triclinic AgCuGa2Te3Se (P1); HSE06; elastic Debye temperature θ_D 217.9 K